{"compound": "GaN", "system": "manganese-silicon pair (Mn_{Ga}–Si_{Ga}), charge 0, Cs symmetry, local vibrational mode: the 4th highest of 8, mainly a stretch of N-Si", "method": "r2SCAN", "remark": "may lie within the host's longitudinal optical band", "vibrational frequency in the harmonic approximation [cm⁻¹]": 758, "harmonic vibrational frequency with silicon-30 substituted for the defect's silicon-28 atom [cm⁻¹]": 755}
{"compound": "H/Ge(001)-(2×1) (fully covered apart from the reacting sites)", "system": "band of the wag of BH2 bonded to two Ge (one mode per cell) at the reacting site after the step B2H6(g) → BH3* + BH3(g) (at the two atoms of one dimer (bare Ge and bare Ge)), computational cell 2.6 nm² in area", "method": "PBEsol", "remark": "the product may have lower forms", "vibrational frequency in the harmonic approximation [cm⁻¹]": 701}
{"compound": "bare (0001)-oriented Ru", "system": "band of the C-H stretch of CH3 bonded to two Ru (the higher in wavenumber of 2 such; one mode per cell) at the reacting site after the step AlMe3 → AlMe2* + Me*, computational cell 1.0 nm² in area", "method": "r²SCAN+rVV10", "remark": "such values missed their lab check in r2SCAN+rVV10; the product may have lower forms", "vibrational frequency in the harmonic approximation [cm⁻¹]": 2973, "Morse estimate of the anharmonic vibrational wave number [cm⁻¹]": 2836, "harmonic frequency with H replaced by D [cm⁻¹]": 2155}
{"compound": "α-cristobalite SiO2(101) with 4.9 single silanols per nm²", "system": "band of the O-H stretch of OH bonded to Mg and Si (one mode per cell) at the reacting site after the step Mg-O-H* + HfCl4 → Mg-O-HfCl3* + HCl (earlier: MgCp2 binds at O-H and loses Cp as CpH, then H2O replaces the grafted group's Cp with OH, releasing CpH), 1.6 nm² cell", "method": "rev-vdW-DF2", "remark": "such values missed their lab check in r2SCAN+rVV10; the product may have lower forms", "vibrational frequency in the harmonic approximation [cm⁻¹]": 3598}
{"compound": "amorphous InGaZnO4 with 6.9 OH per nm²", "system": "band of the In-O stretch of OH bonded to Ga and In (mixed with the skeletal bend at OH bonded to Ga and In; skeletal bend at Mo bonded to Cl and four O; one mode per cell) at the reacting site before the step O-H* + O-MoO2Cl* → (O)2MoO2* + HCl (earlier: MoO2Cl2 binds at O-H and loses Cl as HCl), 1.2 nm² cell", "method": "r²SCAN+rVV10", "remark": "such values missed their lab check in r2SCAN+rVV10; one small patch, and a learned potential made the glass; less sure, as it couples to atoms that were held", "vibrational frequency in the harmonic approximation [cm⁻¹]": 407, "harmonic frequency with H replaced by D [cm⁻¹]": 402}
{"compound": "bare (111)-oriented Rh", "system": "band of the rock of CH3 bonded to C (mixed with the twist of CH2 bonded to C and Zn; the 3rd highest in wavenumber of 4 such; 3 modes per cell) at the reacting site after the step ZnEt2 → ZnEt* + Et*, computational cell 1.0 nm² in area", "method": "rev-vdW-DF2", "remark": "such values missed their lab check in r2SCAN+rVV10; the product may have lower forms", "harmonic band position averaged over modes with intensities as weights [cm⁻¹]": 898}
{"compound": "HfO2(-111) (monoclinic, hydroxylated, terminal OH 2.3/nm², bridging OH 2.3/nm²)", "system": "band of the O-H stretch of weakly hydrogen-bonded OH bonded to two Hf (one mode per cell) at the reacting site after the step O-H* + SiH3(NSi2H6) → O-SiH3* + disilazane, computational cell 1.3 nm² in area", "method": "PBEsol", "remark": "such values missed their lab check in r2SCAN+rVV10; the product may have lower forms", "vibrational frequency in the harmonic approximation [cm⁻¹]": 3408}
{"compound": "β-Si3N4(0001) functionalized with NH2 at 6.0/nm² and NH at 6.0/nm²", "system": "band of the Si-N stretch of NH2 bonded to Hf and Si (mixed with the motion of the slab's own bonds; 5 modes per cell) at the reacting site before the step N-HfCl3* + N2H4 → N-HfCl2(NHNH2)* + HCl (earlier: HfCl4 binds at N-H and loses Cl as HCl), computational cell 1.5 nm² in area", "method": "rev-vdW-DF2", "remark": "such values missed their lab check in r2SCAN+rVV10", "harmonic band position averaged over modes with intensities as weights [cm⁻¹]": 771}
{"compound": "clean Si(001)-2×1", "system": "band of the Ge-Si stretch of SiH bonded to two Cl and Ge (one mode per cell) at the reacting site after the step SiH2Cl2(g) → SiHCl2* + H* (at the two atoms of one dimer (bare Ge and bare Ge)), 2.4 nm² cell", "method": "r²SCAN+rVV10", "remark": "the product may have lower forms", "vibrational frequency in the harmonic approximation [cm⁻¹]": 354, "harmonic frequency with H replaced by D [cm⁻¹]": 341}
{"compound": "4H-SiC", "space_group": "P63mc", "system": "O on C's site next to O on C's site, 4H polytype, charge -1, C1 symmetry, local vibrational mode: the only one found about its light atoms, in a phonon gap", "method": "r2SCAN", "remark": "its lab check passed, but had no case like this", "vibrational frequency in the harmonic approximation [cm⁻¹]": 683, "harmonic vibrational wavenumber after ¹⁶O → ¹⁸O substitution of both defect O atoms [cm⁻¹]": 670, "harmonic mode frequency, ¹²C/¹³C substitution at one C atom near the defect [cm⁻¹]": 673}
{"compound": "bare (110)-oriented Mo", "system": "band of the rock of CH2 bonded to two Mo and O (mixed with the twist of CH2 bonded to two Mo and O; one mode per cell) at the reacting site after the step OMe* → H2C=O* + H* (earlier: OMe is adsorbed alone), computational cell 1.1 nm² in area", "method": "rev-vdW-DF2", "remark": "such values missed their lab check in r2SCAN+rVV10; the product may have lower forms", "vibrational frequency in the harmonic approximation [cm⁻¹]": 532}
{"compound": "cubic Y2O3", "system": "aluminum-aluminum pair (Al_{Y}–Al_{Y}), charge 0, C1 symmetry, local vibrational mode: the highest of 3, mainly a stretch of O-Al", "method": "RPBE at r²SCAN's lattice", "remark": "its lab check passed, but had no case like this; the structure may be metastable in r2SCAN", "vibrational frequency in the harmonic approximation [cm⁻¹]": 642}